Simulation summary

When interstitial H next to interstitial O in alpha-quartz SiO2 (P3221) (in its lowest form at each charge) is calculated with HSE06 hybrid DFT (remark: not checked against measurements), the acceptor ionization energy (-/0) is 2.77 eV, the rate of change with pressure of ET − EV for the (0/-1) level is -4 meV/GPa and the rate of change with pressure of EC − ET for the (0/-1) level is 109 meV/GPa.

When AlCl4* dissociation to AlCl3* + Cl* on the CoAl(110) surface exposing both Al and Co is calculated with RPBE//rev-vdW-DF2 (remark: this method puts whole depositions too far uphill; a bond is so stretched that an adsorbate may be little more than its pieces), the ΔEr (each adsorbed species calculated separately) is -0.12 eV.

When the gas-phase reaction Hf(CH3)2Cp2 + cyclo[OSiH2OSiH2] → Hf(OSiH2OSiH2CH3)(CH3)Cp2 (second reactant: a molecular model of a siloxane ring of two Si; surface modeled: silica) is calculated with transition-state theory with Eckart tunneling on PW6B95-D3(BJ)//ωB97X-D3(BJ) (remark: not checked against measurements; overstated, as the saddle lies below the reactants), the log₁₀[k∞(100 °C)/(cm³ molec⁻¹ s⁻¹)] is -15.9, the log₁₀[k∞(200 °C)/(cm³ molec⁻¹ s⁻¹)] is -16.0, the log₁₀[k∞(300 °C)/(cm³ molec⁻¹ s⁻¹)] is -16.1 and the log₁₀[k∞(400 °C)/(cm³ molec⁻¹ s⁻¹)] is -16.1.

We ran CCSD(T)//ωB97X-D3(BJ) on the gas-phase dissociation WO(OH)2 → W(OH)2 + O (remark: not checked against measurements; a ground state's spin is unsure) and found that its dissociation energy at 0 K is 7.62 eV.

We ran PBEsol on r²SCAN+rVV10 geometries on rutile TiO2 with 2 Ti replaced by Al and 1 oxygen vacancy in a supercell of 8 formula units (most energetically favorable configuration examined, (001) film with 0% biaxial misfit strain, symmetry Cm, ideal rutile parent-cell axes a ≤ b) (remark: not checked against measurements) and found that its average aluminum Born charge along a is 3.45 e, its ⟨Z*bb⟩ of Al is 3.45 e, its average Born effective charge of Al along the c axis is 3.51 e, its average titanium Born charge along a is 5.19 e, its ⟨Z*bb⟩ of Ti is 5.19 e and its average Born effective charge of Ti along the c axis is 6.38 e.

When Pca2₁ ZrO2 with 3.12% Pb on cation sites, compensated by vacancies on 1.56% of O sites (fully relaxed, single Zr31PbO63 SQS) is calculated with HSE06 hybrid DFT (remark: not checked against measurements), the a-axis lattice parameter is 5.285 Å, the lattice parameter b is 5.056 Å and the lattice constant c is 5.101 Å.

When F interstitial migration in orthorhombic Ni2Si (Pnma, No. 62) (slowest direction, parallel to [100]) is calculated with RPBE + harmonic transition-state theory on rescaled r²SCAN geometries and vibrations (remark: not checked against measurements; most of the impurity would be trapped at vacancies, so a measured diffusivity would be lower), the log10 of the diffusion coefficient in m²/s at 100 °C is -14.8, the log10 of the diffusion coefficient in m²/s at 400 °C is -11.2, the log10 of the diffusion coefficient in m²/s at 800 °C is -9.6, the Arrhenius activation energy Ea of diffusion at 400 °C is 0.60 eV and the log10 of the diffusion pre-exponential factor D0 (m²/s) at 400 °C is -6.7.

When CH3C(C)CHCC(ads) → CH3C(C)CHC(ads) + C(ads) on Ru(0001) is calculated with optB88-vdW//rev-vdW-DF2 (remark: the same calculation in rev-vdW-DF2 missed its lab check), the energy barrier for the surface reaction from the adsorbed initial state is 1.12 eV.

When an N atom (bonded to 2 C and Ta; N-C 1.45 to 1.46 Å, N-Ta 1.98 Å) of intact adsorbed Ta(NMe2)5 on bare CoSi2(111), ending in a Si-Co-Si trilayer (coverage 0.91 per nm²) is calculated with r²SCAN ΔSCF on r²SCAN+rVV10 geometries (remark: not checked against measurements; at best metastable, as a reacted form is lower; the hole is probably overscreened in this small cell; a charge-transfer final state, so the main line may lie higher), the core-level N 1s binding-energy shift (relative to N bonded to 2 C and Ta in gaseous Ta(NMe2)5, 1.45, 1.45 and 1.98 Å from its heavy neighbours, after adding the adsorbate-free surface's work function) is 1.11 eV and the final-state (screening) part of the N 1s shift (relative to N bonded to 2 C and Ta in gaseous Ta(NMe2)5, 1.45, 1.45 and 1.98 Å from its heavy neighbours, after adding the adsorbate-free surface's work function) is -1.16 eV.

When Mo at an interstitial site in trigonal YOF is calculated with r²SCAN with HSE06 band edges (remark: a lower state may be missing; less sure for a partly filled d or f shell; an unsure finite-size correction; the host's gap may be too narrow), the ε(3+/4+) − Ev is 1.89 eV, the Ec − ε(3+/4+) is 4.75 eV, the ε(2+/3+) − Ev is 2.21 eV and the Ec − ε(2+/3+) is 4.43 eV.

We ran optB88-vdW//rev-vdW-DF2 on CCHC_ads on cobalt (0001) (remark: the same calculation in rev-vdW-DF2 missed its lab check) and found that its formation energy referenced to gas-phase CH4 and H2 is 4.20 eV.

When an O atom (bonded to 3 In and 1 Zn; 3.24 Å from the defect) at an O vacancy (charge 0; the missing O was bonded to 2 In and 2 Zn; nearest metals Zn at 1.7 Å, In at 1.8 Å, In at 2.0 Å, Zn at 2.4 Å and Zn at 3.1 Å) in non-crystalline In–Ga–Zn oxide with [In]:[Ga]:[Zn] = 5:1:6 is calculated with HSE06 on r²SCAN geometries (remark: such values missed their lab check; a learned potential made the glass), the oxygen-17 quadrupolar coupling C_Q is -2.47 MHz.

When Sr single atom + V_S(top) + V_S(bottom), nearest pair, in free-standing 1T-SnS2 monolayer is calculated with RPBE on r²SCAN+rVV10 geometries (remark: the same calculation in r2SCAN+rVV10 missed its lab check; may not be converged), the penetration transition-state energy vs. free atom is -2.10 eV and the energy at the top of the pass-through path measured from the adatom state on the pristine monolayer is 1.01 eV.

When Mn incorporated on the Ga sublattice in GaN (charge -1, spin 5/2, about C3v symmetry, nucleus: Mn with 4 N at 2.07 to 2.08 Å, part of the defect and with the most spin) is calculated with r²SCAN on HSE06 geometries (remark: transition-metal guests' couplings missed their lab check; the orbital term is left out, and may be large), the isotropic ⁵⁵Mn HFC a_iso is -74.9 MHz and the ⁵⁵Mn dipolar HFC constant (A∥ − A_iso)/2 is 0.23 MHz.

We ran RPBE ΔSCF on r²SCAN+rVV10 geometries on a Pt atom (bonded to 3 C, and to 3 Mo of the surface) of intact adsorbed Pt(MeCp)Me3 on bare (110)-oriented molybdenum surface (coverage 0.89 × 10¹⁴ cm⁻²) (remark: not checked against measurements; partly dissociated, with a bond stretched by over 18%; less sure for a transition metal in a compound) and found that its core-level Pt 4f7/2 binding-energy shift (relative to Pt bonded to 8 C in gaseous Pt(MeCp)Me3, after adding the adsorbate-free surface's work function) is -1.93 eV.

When a freestanding ZrO2 membrane with (201) faces and 8 cation layers, derived from the antipolar orthorhombic Pbca polymorph (3 adsorbed H2O per face per 75 Å² surface unit cell, indices based on a 10.1 × 5.3 × 5.1 Å unit cell) is calculated with one-shot HSE06 on r²SCAN+rVV10 orbitals and geometries (remark: not checked against measurements; sensitive to the arrangement of H; the k-mesh can miss a band edge), the mean IE of the two faces is 7.47 eV, the electron affinity averaged over both surfaces is 1.95 eV and the computed band-gap energy (counting any surface states) is 5.52 eV.